Simulation summary

Within r2SCAN, orthorhombic Al2Ba3Si2 (Immm) is found to have a u_rms(Si) along a at 298 K of 0.091 Å, a root mean square displacement (RMSD) of Si along the crystallographic b axis at 298 K of 0.122 Å and an rms vibrational amplitude of silicon in the c direction at 298 K of 0.104 Å.
orthorhombic MnN2H4SO4 (Pccn) was studied in r2SCAN, where its u_rms(H) along a at 298 K equals 0.218 Å, its root mean square displacement (RMSD) of H along the crystallographic b axis at 298 K equals 0.181 Å, its rms vibrational amplitude of hydrogen in the c direction at 298 K equals 0.234 Å, its u_rms(S) along a at 298 K equals 0.098 Å, its root mean square displacement (RMSD) of S along the crystallographic b axis at 298 K equals 0.091 Å and its rms vibrational amplitude of sulfur in the c direction at 298 K equals 0.086 Å.
SrGa2Se2S2 (Cccm) was studied in r²SCAN+rVV10, where its u_rms(Se) along a at 298 K equals 0.097 Å, its root mean square displacement (RMSD) of Se along the crystallographic b axis at 298 K equals 0.117 Å, its rms vibrational amplitude of selenium in the c direction at 298 K equals 0.094 Å, its u_rms(S) along a at 298 K equals 0.099 Å, its root mean square displacement (RMSD) of S along the crystallographic b axis at 298 K equals 0.098 Å and its rms vibrational amplitude of sulfur in the c direction at 298 K equals 0.113 Å.
K2ZnH4 (Pnma) was studied in r2SCAN, where its u_rms(K) along a at 298 K equals 0.152 Å, its root mean square displacement (RMSD) of K along the crystallographic b axis at 298 K equals 0.156 Å, its rms vibrational amplitude of potassium in the c direction at 298 K equals 0.157 Å, its u_rms(Zn) along a at 298 K equals 0.131 Å, its root mean square displacement (RMSD) of Zn along the crystallographic b axis at 298 K equals 0.130 Å and its rms vibrational amplitude of zinc in the c direction at 298 K equals 0.128 Å.
zeolite ABW-type LiZnAsO4·H2O was studied in r2SCAN, where its u_rms(Li) along a at 298 K equals 0.136 Å, its root mean square displacement (RMSD) of Li along the crystallographic b axis at 298 K equals 0.127 Å, its rms vibrational amplitude of lithium in the c direction at 298 K equals 0.117 Å, its u_rms(Zn) along a at 298 K equals 0.110 Å, its root mean square displacement (RMSD) of Zn along the crystallographic b axis at 298 K equals 0.107 Å and its rms vibrational amplitude of zinc in the c direction at 298 K equals 0.103 Å.
Sr2GeTe2S2 (P21/m) was studied in r²SCAN+rVV10, where its u_rms(Te) along a at 298 K equals 0.118 Å, its root mean square displacement (RMSD) of Te along the crystallographic b axis at 298 K equals 0.172 Å, its rms vibrational amplitude of tellurium in the c direction at 298 K equals 0.107 Å, its u_rms(S) along a at 298 K equals 0.115 Å, its root mean square displacement (RMSD) of S along the crystallographic b axis at 298 K equals 0.101 Å and its rms vibrational amplitude of sulfur in the c direction at 298 K equals 0.115 Å.
monoclinic wolframite-type copper tungstate (P2/c) was studied in r2SCAN, where its u_rms(Cu) along a at 298 K equals 0.077 Å, its root mean square displacement (RMSD) of Cu along the crystallographic b axis at 298 K equals 0.066 Å, its rms vibrational amplitude of copper in the c direction at 298 K equals 0.088 Å, its u_rms(W) along a at 298 K equals 0.067 Å, its root mean square displacement (RMSD) of W along the crystallographic b axis at 298 K equals 0.057 Å and its rms vibrational amplitude of tungsten in the c direction at 298 K equals 0.059 Å.
Within r²SCAN+rVV10, monoclinic PdSiSeS2 (C2/m) is found to have a u_rms(Se) along a at 298 K of 0.133 Å, a root mean square displacement (RMSD) of Se along the crystallographic b axis at 298 K of 0.090 Å, an rms vibrational amplitude of selenium in the c direction at 298 K of 0.107 Å, a u_rms(S) along a at 298 K of 0.146 Å, a root mean square displacement (RMSD) of S along the crystallographic b axis at 298 K of 0.088 Å and an rms vibrational amplitude of sulfur in the c direction at 298 K of 0.110 Å.
Within r2SCAN, B11 TiAg (P4/nmm) is found to have an rms vibrational amplitude of titanium in the c direction at 298 K of 0.074 Å, a root-mean-square displacement of titanium perpendicular to the c axis at 298 K of 0.071 Å, an rms vibrational amplitude of silver in the c direction at 298 K of 0.090 Å and a root-mean-square displacement of silver perpendicular to the c axis at 298 K of 0.087 Å.
Within r2SCAN, trigonal IrPdSrO6 (P-31c) is found to have an rms vibrational amplitude of strontium in the c direction at 298 K of 0.078 Å, a root-mean-square displacement of strontium perpendicular to the c axis at 298 K of 0.094 Å, an rms vibrational amplitude of palladium in the c direction at 298 K of 0.083 Å, a root-mean-square displacement of palladium perpendicular to the c axis at 298 K of 0.062 Å, an rms vibrational amplitude of iridium in the c direction at 298 K of 0.085 Å and a root-mean-square displacement of iridium perpendicular to the c axis at 298 K of 0.061 Å.
Within r²SCAN+rVV10, orthorhombic MgSrBaTe3 (Pnma) is found to have a u_rms(Ba) along a at 298 K of 0.119 Å, a root mean square displacement (RMSD) of Ba along the crystallographic b axis at 298 K of 0.103 Å, an rms vibrational amplitude of barium in the c direction at 298 K of 0.124 Å, a u_rms(Sr) along a at 298 K of 0.146 Å, a root mean square displacement (RMSD) of Sr along the crystallographic b axis at 298 K of 0.117 Å and an rms vibrational amplitude of strontium in the c direction at 298 K of 0.119 Å.
rhombohedral MnZrB2O6 (R-3) was studied in r²SCAN+U, where its rms vibrational amplitude of manganese in the c direction at 298 K equals 0.080 Å, its root-mean-square displacement of manganese perpendicular to the c axis at 298 K equals 0.078 Å, its rms vibrational amplitude of zirconium in the c direction at 298 K equals 0.067 Å, its root-mean-square displacement of zirconium perpendicular to the c axis at 298 K equals 0.065 Å, its rms vibrational amplitude of boron in the c direction at 298 K equals 0.079 Å and its root-mean-square displacement of boron perpendicular to the c axis at 298 K equals 0.068 Å.
tetragonal Bi2O2Se (bismuth oxyselenide) (I4/mmm) was studied in r2SCAN, where its rms vibrational amplitude of bismuth in the c direction at 298 K equals 0.094 Å, its root-mean-square displacement of bismuth perpendicular to the c axis at 298 K equals 0.114 Å, its rms vibrational amplitude of oxygen in the c direction at 298 K equals 0.093 Å, its root-mean-square displacement of oxygen perpendicular to the c axis at 298 K equals 0.087 Å, its rms vibrational amplitude of selenium in the c direction at 298 K equals 0.146 Å and its root-mean-square displacement of selenium perpendicular to the c axis at 298 K equals 0.116 Å.
Within r²SCAN+rVV10, monoclinic MnAsS4 (C2/m) is found to have a u_rms(S) along a at 298 K of 0.098 Å, a root mean square displacement (RMSD) of S along the crystallographic b axis at 298 K of 0.083 Å and an rms vibrational amplitude of sulfur in the c direction at 298 K of 0.088 Å.
Within r²SCAN+U, rhombohedral NiSr4O6 (R-3c) is found to have an rms vibrational amplitude of strontium in the c direction at 298 K of 0.077 Å, a root-mean-square displacement of strontium perpendicular to the c axis at 298 K of 0.078 Å, an rms vibrational amplitude of nickel in the c direction at 298 K of 0.057 Å, a root-mean-square displacement of nickel perpendicular to the c axis at 298 K of 0.060 Å, an rms vibrational amplitude of oxygen in the c direction at 298 K of 0.079 Å and a root-mean-square displacement of oxygen perpendicular to the c axis at 298 K of 0.082 Å.
Within r2SCAN, rhombohedral SnZrCa2O6 (R3) is found to have an rms vibrational amplitude of oxygen in the c direction at 298 K of 0.088 Å and a root-mean-square displacement of oxygen perpendicular to the c axis at 298 K of 0.079 Å.
Within r2SCAN, trigonal RuRhCaO6 (P-31c) is found to have an rms vibrational amplitude of calcium in the c direction at 298 K of 0.085 Å, a root-mean-square displacement of calcium perpendicular to the c axis at 298 K of 0.096 Å, an rms vibrational amplitude of rhodium in the c direction at 298 K of 0.080 Å, a root-mean-square displacement of rhodium perpendicular to the c axis at 298 K of 0.076 Å, an rms vibrational amplitude of ruthenium in the c direction at 298 K of 0.085 Å and a root-mean-square displacement of ruthenium perpendicular to the c axis at 298 K of 0.072 Å.
rhombohedral HoLiSe2 (R-3m) was studied in r2SCAN, where its rms vibrational amplitude of lithium in the c direction at 298 K equals 0.185 Å, its root-mean-square displacement of lithium perpendicular to the c axis at 298 K equals 0.205 Å, its rms vibrational amplitude of holmium in the c direction at 298 K equals 0.107 Å, its root-mean-square displacement of holmium perpendicular to the c axis at 298 K equals 0.086 Å, its rms vibrational amplitude of selenium in the c direction at 298 K equals 0.095 Å and its root-mean-square displacement of selenium perpendicular to the c axis at 298 K equals 0.092 Å.
monoclinic GaScLa2O6 (P21/c) was studied in r2SCAN, where its u_rms(La) along a at 298 K equals 0.071 Å, its root mean square displacement (RMSD) of La along the crystallographic b axis at 298 K equals 0.074 Å, its rms vibrational amplitude of lanthanum in the c direction at 298 K equals 0.070 Å, its u_rms(Sc) along a at 298 K equals 0.061 Å, its root mean square displacement (RMSD) of Sc along the crystallographic b axis at 298 K equals 0.061 Å and its rms vibrational amplitude of scandium in the c direction at 298 K equals 0.061 Å.
monoclinic VMgSi2O6 (C2/c) was studied in r²SCAN+U, where its u_rms(Si) along a at 298 K equals 0.061 Å, its root mean square displacement (RMSD) of Si along the crystallographic b axis at 298 K equals 0.067 Å, its rms vibrational amplitude of silicon in the c direction at 298 K equals 0.061 Å, its u_rms(O) along a at 298 K equals 0.081 Å, its root mean square displacement (RMSD) of O along the crystallographic b axis at 298 K equals 0.087 Å and its rms vibrational amplitude of oxygen in the c direction at 298 K equals 0.077 Å.
Within r2SCAN, M-type erbium tantalate is found to have a u_rms(Er) along a at 298 K of 0.061 Å, a root mean square displacement (RMSD) of Er along the crystallographic b axis at 298 K of 0.062 Å, an rms vibrational amplitude of erbium in the c direction at 298 K of 0.063 Å, a u_rms(Ta) along a at 298 K of 0.056 Å, a root mean square displacement (RMSD) of Ta along the crystallographic b axis at 298 K of 0.061 Å and an rms vibrational amplitude of tantalum in the c direction at 298 K of 0.052 Å.
Within r²SCAN+rVV10, Mg2SnSiAs4 (I-4) is found to have an rms vibrational amplitude of arsenic in the c direction at 298 K of 0.104 Å and a root-mean-square displacement of arsenic perpendicular to the c axis at 298 K of 0.099 Å.
orthorhombic BaCsPS4 (Pnma) was studied in r²SCAN+rVV10, where its u_rms(Cs) along a at 298 K equals 0.187 Å, its root mean square displacement (RMSD) of Cs along the crystallographic b axis at 298 K equals 0.138 Å, its rms vibrational amplitude of cesium in the c direction at 298 K equals 0.163 Å, its u_rms(Ba) along a at 298 K equals 0.117 Å, its root mean square displacement (RMSD) of Ba along the crystallographic b axis at 298 K equals 0.132 Å and its rms vibrational amplitude of barium in the c direction at 298 K equals 0.114 Å.
tetragonal AgLaOSe (P4/nmm) was studied in r2SCAN, where its rms vibrational amplitude of silver in the c direction at 298 K equals 0.144 Å, its root-mean-square displacement of silver perpendicular to the c axis at 298 K equals 0.141 Å, its rms vibrational amplitude of lanthanum in the c direction at 298 K equals 0.085 Å, its root-mean-square displacement of lanthanum perpendicular to the c axis at 298 K equals 0.075 Å, its rms vibrational amplitude of oxygen in the c direction at 298 K equals 0.098 Å and its root-mean-square displacement of oxygen perpendicular to the c axis at 298 K equals 0.081 Å.
monoclinic ordered Mg0.5Zn0.5GeO3 (C2/c) was studied in r2SCAN, where its u_rms(Mg) along a at 298 K equals 0.079 Å, its root mean square displacement (RMSD) of Mg along the crystallographic b axis at 298 K equals 0.076 Å, its rms vibrational amplitude of magnesium in the c direction at 298 K equals 0.072 Å, its u_rms(Zn) along a at 298 K equals 0.100 Å, its root mean square displacement (RMSD) of Zn along the crystallographic b axis at 298 K equals 0.087 Å and its rms vibrational amplitude of zinc in the c direction at 298 K equals 0.078 Å.
monoclinic C10H18N2O6Zn2 (P21/c) was studied in r²SCAN+rVV10, where its u_rms(O) along a at 298 K equals 0.115 Å, its root mean square displacement (RMSD) of O along the crystallographic b axis at 298 K equals 0.137 Å and its rms vibrational amplitude of oxygen in the c direction at 298 K equals 0.166 Å.
Within r2SCAN, orthorhombic GaGd3O6 (Cmc21) is found to have a u_rms(Gd) along a at 298 K of 0.066 Å, a root mean square displacement (RMSD) of Gd along the crystallographic b axis at 298 K of 0.067 Å, an rms vibrational amplitude of gadolinium in the c direction at 298 K of 0.065 Å, a u_rms(Ga) along a at 298 K of 0.075 Å, a root mean square displacement (RMSD) of Ga along the crystallographic b axis at 298 K of 0.068 Å and an rms vibrational amplitude of gallium in the c direction at 298 K of 0.059 Å.
Within r²SCAN+rVV10, hexagonal GaSr3Na3P4 (P63mc) is found to have an rms vibrational amplitude of phosphorus in the c direction at 298 K of 0.099 Å and a root-mean-square displacement of phosphorus perpendicular to the c axis at 298 K of 0.097 Å.
Within r²SCAN+U, trigonal RhMnTeO6 (P-31c) is found to have an rms vibrational amplitude of oxygen in the c direction at 298 K of 0.083 Å and a root-mean-square displacement of oxygen perpendicular to the c axis at 298 K of 0.077 Å.
tetragonal ordered Ba0.5Ca0.5Te2 (P4/nbm) was studied in r²SCAN+rVV10, where its rms vibrational amplitude of barium in the c direction at 298 K equals 0.106 Å, its root-mean-square displacement of barium perpendicular to the c axis at 298 K equals 0.119 Å, its rms vibrational amplitude of calcium in the c direction at 298 K equals 0.113 Å, its root-mean-square displacement of calcium perpendicular to the c axis at 298 K equals 0.124 Å, its rms vibrational amplitude of tellurium in the c direction at 298 K equals 0.122 Å and its root-mean-square displacement of tellurium perpendicular to the c axis at 298 K equals 0.117 Å.
Within r2SCAN, low-cristobalite gallium phosphate is found to have a u_rms(O) along a at 298 K of 0.129 Å, a root mean square displacement (RMSD) of O along the crystallographic b axis at 298 K of 0.132 Å and an rms vibrational amplitude of oxygen in the c direction at 298 K of 0.115 Å.
InB4O7 (Pmn21) was studied in r2SCAN, where its u_rms(O) along a at 298 K equals 0.063 Å, its root mean square displacement (RMSD) of O along the crystallographic b axis at 298 K equals 0.068 Å and its rms vibrational amplitude of oxygen in the c direction at 298 K equals 0.064 Å.